Simulation summary

Task: estimate the PBEsol on rescaled r²SCAN geometries result for C trapped at a vacancy of V in VSi₂ [P6₂22] (remark: not checked against measurements).
Answer: log10 of the vacancies per host atom needed to trap half of the C (100 °C) -11.3, log10 of the vacancies per host atom needed to trap half of the C (400 °C) -6.7 and log10 of the vacancies per host atom needed to trap half of the C (800 °C) -4.6

Q: What does PBEsol on rescaled r²SCAN geometries give for C trapped at a vacancy of Si in NiSi [Pnma] (remark: not checked against measurements)?
A: The log10 of the vacancies per host atom needed to trap half of the C (100 °C) is -24.5, the log10 of the vacancies per host atom needed to trap half of the C (400 °C) is -13.8 and the log10 of the vacancies per host atom needed to trap half of the C (800 °C) is -8.8.

Task: estimate the PBEsol on rescaled r²SCAN geometries result for C trapped at a vacancy of Ta in Ta₂N [P3̄1m] (remark: not checked against measurements; the lowest interstitial has a host atom off its site, which may take a high barrier to reach; in the undisturbed crystal it would dissolve less, bind to vacancies more strongly and perhaps move faster).
Answer: log10 of the vacancies per host atom needed to trap half of the C (100 °C) -1.9, log10 of the vacancies per host atom needed to trap half of the C (400 °C) -1.1 and log10 of the vacancies per host atom needed to trap half of the C (800 °C) -0.7

Q: What does r²SCAN+rVV10 on rescaled r²SCAN geometries give for C trapped at a vacancy of Si in ZrSi₂ [Cmcm] (energetically preferred site on the Si sublattice) (remark: not checked against measurements)?
A: The log10 of the vacancies per host atom needed to trap half of the C (100 °C) is -23.9, the log10 of the vacancies per host atom needed to trap half of the C (400 °C) is -13.8 and the log10 of the vacancies per host atom needed to trap half of the C (800 °C) is -9.0.